DFT results

tetragonal ZrO2 in P42/nmc with La at 12.5% and Si at 6.25% of the cation sites and O vacancies at 3.12% of the O sites for charge neutrality, zero external stress, random alloy modelled by one Zr26La4Si2O62 SQS by DFT (LDA) (remark: not checked against measurements; the tetragonal cell is distorted, and is tetragonal only on average) => mean optical permittivity 5.23
TS1 for B-N hydrolysis of B(OH)2-NHSiH3 (SiBN cluster model) in water, 3 further explicit waters, in pure water, associative path; at this point: B-O forms by ωB97M-V/SMD//B3LYP-D4 => B-N Wiberg bond order (bond to the leaving group) 0.90, intrinsic atomic orbital charge on the central B 0.86 e, intrinsic atomic orbital charge on the leaving N -1.04 e, B-O Wiberg bond order (forming bond) 0.31